First-principles data

[PBE+D3(BJ)] S1 Se1 Sn1, 2D sheet, two layers, turned 180°, Se over Se (remark: doubtful): ionization potential (IP) = 6.35 eV
[r²SCAN+rVV10] Bi2 S1 Te2, 2D sheet: ionization potential (IP) = 5.67 eV
[HSE06@PBE] Bi2 Se2 Te1, 2D sheet, two layers, parallel, Se over Te: ionization potential (IP) = 5.89 eV
[PBE+D3(BJ)] Ga1 S1, 2D sheet, two layers, parallel, S over Ga: ionization potential (IP) = 5.99 eV
[HSE06] Bi2 Se1 Te2, 2D sheet, two layers, parallel, Te over Bi: ionization potential (IP) = 5.40 eV
[PBE+D3] In1 Se1, 2D sheet, two layers, turned 180°, Se over Se: ionization potential (IP) = 5.72 eV
[HSE06] Bi1 Sb1 Se1 Te2, 2D sheet, two layers, turned 180°, Te over Sb (remark: doubtful): ionization potential (IP) = 5.02 eV
[PBE+D3] Ga1 In1 Se2, 2D sheet, two layers, turned 180°, Se over In (remark: doubtful): ionization potential (IP) = 5.75 eV
[r²SCAN+rVV10] Br2 Pb1, 2D sheet, two layers, turned 180°, Br over a deeper Br: ionization potential (IP) = 7.30 eV
[PW91] Pt1 Se2, 2D sheet, two layers, parallel, Se over Pt: ionization potential (IP) = 5.19 eV
[r²SCAN+rVV10] I1 P1 Pb1 Sr1, 2D sheet, two layers, parallel, Pb over Sr (remark: doubtful: the k-points may have missed a band edge, or a crossing of bands): ionization potential (IP) = 6.30 eV
[PBE+D3(BJ)] Ga1 Te1, 2D sheet, two layers, turned 180°, Te over Ga: ionization potential (IP) = 4.88 eV